Calculated properties

monoclinic ordered MgSe0.5S1.5 (space group Pm) | r2SCAN | E_f -0.97 eV/atom
trigonal LiAg2Al3Te6 (space group P31m) | WC | E_f -0.34 eV/atom
rhombohedral NaLaScNbO6 (space group R3) | HSE06 | E_f -3.12 eV/atom
trigonal NiCu3Al2 (space group P-3m1) | RPA@r2SCAN | E_f -0.03 eV/atom
PtCu4 (space group I4/m) | PBEsol | E_f -0.09 eV/atom
orthorhombic Cd5MgS4Se2 (space group Pmm2) | WC | E_f -0.74 eV/atom
orthorhombic YMoN3 (space group Ama2) | rev-vdW-DF2 (remark: doubtful: it includes the strain energy of another functional's geometry) | E_f -1.09 eV/atom
tetragonal Hf2VAu (space group P4/mmm) | r2SCAN | E_f -0.24 eV/atom